Within golden-rule ionisation rates on PBE orbitals with energies matched to HSE06, an Al2Ga2As3P region 1.4 µm thick with a doping level of 1 × 10¹⁵ cm⁻³ is found to have an E_th for electron-initiated impact ionization of 3.31 eV. an In4AsP3 region 1.7 µm thick with a doping level of 1 × 10¹⁵ cm⁻³ was studied in golden-rule ionisation rates on PBE orbitals with energies matched to HSE06, where its E_th for electron-initiated impact ionization equals 3.53 eV.